DFT results

We ran HSE06 on Ta substituting for W in a sheet of Cu2WP2Cl2 (1 in 4) (remark: doubtful) and found that its theoretical largest energy gap near the Fermi level is 0.999 eV.

We ran LDA on a (010)-oriented film of Si2 Ta1 Ti1 (slab thickness of about 10 Å, indexed in the ordered cell, Ta atoms nearest the surface replaced with Hf) and found that its WF is 4.04 eV.

We ran PBEsol on As2 Ga8 N5 P1 in Imm2 and found that its mean density of states in a window of roughly ±0.4 eV centred on E_F is 0.095 states/eV per atom and its excess enthalpy over a mechanical mixture of Amm2 Ga4P3As and Amm2 Ga4N3As is 50.13 meV/atom.

We ran PET-MAD-S 1.6 (machine-learned potential) on Mo1 N2 Ta1 in P-3m1 and found that its average volume per atom is 10.4 A^3/atom.

When the (11-20) facet of C2 K2 Pt1 in P-3m1 (d_slab = 10.4 Å) is calculated with r2SCAN+rVV10, the surface formation energy is 0.48 J/m^2.

When the (11-20) surface of YLuSe2F2 in R-3m (6.1 Å film) is calculated with PBE, the average nearest-neighbor distance ⟨d_NN⟩ is 2.456 Å, the separation of the film's two opposite outermost atomic planes is 4.478 Å and the smallest interatomic separation is 2.188 Å.

When In3 O14 Sc1 Si4 in C2 is calculated with PBEsol, the In–neighbour distance averaged over the 6 closest atoms is 2.174 Å and the Sc–neighbour distance averaged over the 6 closest atoms is 2.123 Å.

When the (001) facet of Bi2 Ca1 in Cmcm (d_slab = 4.5 Å) is calculated with rSCAN, the WF is 3.84 eV.

When the (10-11) facet of Ag1 Al1 in R-3m (d_slab = 5.1 Å) is calculated with PBE+D3, the WF is 4.36 eV.

When the (100) facet of La1 O8 Si2 Ta1 in I-4m2 (d_slab = 3.4 Å) is calculated with PBE0@PBE, the E_vac − E_CBM is 3.80 eV.

When the (010) facet of sinoite (disilicon dinitride oxide) (d_slab = 8.3 Å) is calculated with LDA, the theoretical bandgap is 2.83 eV.

We ran SevenNet-0 (machine-learned potential) on the (001) facet of B1 scandium monosulfide (d_slab = 7.7 Å) and found that its surface formation energy is 0.48 J/m^2.